First-principles data

- tetragonal Ni2CoFe2 (I4mm): PET-OMat-S (machine-learned potential) V/N 11.2 Å³ per atom
- orthorhombic AgLiS2 (Pnnm), +1.5% uniaxial strain along [001]: DFT-PBEsol V/N 18.0 Å³ per atom
- tetragonal Ag3Co3Fe2 (P4mm): r2SCAN+rVV10 D(E) averaged from about 0.2 eV below to about 0.2 eV above EF 0.629 states/eV per atom, maximum atom-resolved spin moment 3.133 Bohr magnetons
- hexagonal MoTaS4 (P-6m2), +2% biaxial strain in the (0001) plane: PBE+D3(BJ) V/N 18.7 Å³ per atom
- monoclinic CoIrSi2 (P2_1), +1.2% uniaxial strain along [001]: DFT-PBE distance from silicon to the furthest atom in its first coordination sphere 2.977 angstrom, avg. transverse strain εT -0.441 %
- orthorhombic Ti2ZrBa3O9 (Amm2): DFT (r2SCAN) lattice parameter a 12.06 angstrom, unit-cell parameter b 5.834 angstrom, c-axis length 5.871 angstrom, crystal density 5.972 g cm⁻³, average nearest-neighbor distance 2.107 angstrom
- tetragonal InMn2CuTe4 (I-42m): rSCAN maximum atom-resolved spin moment 4.275 Bohr magnetons
- NaLaZr2O6 (Imm2): DFT (r2SCAN) crystal density 5.408 g cm⁻³, average nearest-neighbor distance 2.149 angstrom, lattice parameter a 5.807 angstrom, unit-cell parameter b 8.095 angstrom, c-axis length 5.752 angstrom, minimum distance from Zr to any other atom 2.078 angstrom
- trigonal H2Sb2TiO6 (P-3m1): PBE+D3(BJ) mh* (harmonic average over directions) 2.435 m0
- rhombohedral AlBN2 (R3m): DFT (r2SCAN) (remark: doubtful) mh* (harmonic average over directions) 0.670 m0
- monoclinic Y2GeSiO7 (Pm), -2% biaxial strain in the (001) plane: MACE-MPA-0 (machine-learned potential) V/N 13.5 Å³ per atom
- trigonal Ga2AlSbAs2 (P3m1), +1% biaxial strain in the (10-10) plane: PW91 (remark: doubtful: it includes the strain energy of another functional's geometry) elastic strain energy -3.403 meV/atom